| compound | symmetry | theory | elastic constant C13 [GPa] | elastic constant C33 [GPa] | elastic constant C44 [GPa] | ν (Hill average) | speed of sound (longitudinal, polycrystalline) [km/s] | transverse acoustic velocity vT in polycrystalline form [km/s] |
|---|---|---|---|---|---|---|---|---|
| HgZn7Te8 | P3m1 | PBEsol | 28.86 | 92.00 | 19.19 | 0.302 | 3.593 | 1.913 |